* double perovskite Ba2InNbO6(210) surface: DFT-r2SCAN surface energy per unit area 1.30 J/m^2